DFT results

Q: What does DFT-PBEsol give for FeIr5 (Cmmm) (+2.4% uniaxial strain along [100], other dimensions held)?
A: The N(E) within ~0.4 eV of EF is 1.089 states/eV per atom, the largest normal-mode wavenumber at the simulation cell's Brillouin-zone center is 212.8 cm^-1, the largest atomic spin magnetic moment is 2.349 μ_B, the energy difference ΔE with respect to the unstrained lattice is 12.12 meV per atom and the axial stress under uniaxial loading (tensile positive) is 11.53 GPa.

Q: What does DFT-PBEsol give for PdAuZn (Cm) (-0.75% equibiaxial strain in (001))?
A: The N(E) within ~0.2 eV of EF is 0.220 states/eV per atom, the energy difference ΔE with respect to the unstrained lattice is 1.150 meV per atom and the ⟨σ∥⟩ (tension positive) is -1.696 GPa.

Task: estimate the DFT-PBEsol result for V3Mo5 (P4/mmm) (P = 16 GPa).
Answer: volume 13.6 Å³/atom

Q: What does G0W0+BSE give for tetragonal SiS2 (I-42d) (+1.6% biaxial strain in the (001) plane, other dimensions held)?
A: The lowest direct exciton binding energy is 0.326 eV, the energy of the lowest optically active exciton is 4.620 eV and the BSE refractive index at 589 nm is 2.362.

Q: What does SevenNet-0 (machine-learned potential) give for InAsO4 (Cmmm) (remark: without LO-TO splitting)?
A: The highest-frequency Γ mode without LO–TO splitting is 762 cm^-1.

Measurements on KAlSiO4 (phase not stated) find a formation enthalpy of -3.122 eV/atom (298 K).
Q: What does PBEsol+D3(BJ) give for KAlSiO4 (I-4)?
A: The ΔEf is -2.78 eV atom⁻¹.

Task: estimate the DFT-r2SCAN result for Sc2S (P4/nmm) (+0.75% equibiaxial strain in (100)) (remark: without LO-TO splitting).
Answer: highest-frequency Γ mode without LO–TO splitting 343 cm^-1

Task: estimate the DFT (LDA) result for Ba5SrTe2Se4 (C2/m) (remark: doubtful: it includes the strain energy of another functional's geometry).
Answer: ΔEf -1.97 eV atom⁻¹